## SnNb$_2$O$_6$(001) surface in C2/c, no. 15, 11.1 Å film
rev-vdW-DF2 results
remark: doubtful: it includes the strain energy of another functional's geometry
surface energy σ: 0.82 J/m²

## AgAl(001) surface in Fd$\bar{3}$m, no. 227, 8.0 Å film
r2SCAN+D4 results
surface energy σ: 1.29 J/m²

## PdSn in P63/mmc, (11-20) surface, 4.1 Å film
r2SCAN meta-GGA results
surface energy σ: 0.95 J/m²

## Pb$_4$AsI$_5$(100) surface in C2/m, no. 12, 9.6 Å film
r2SCAN meta-GGA results
ionization potential (IP): 5.09 eV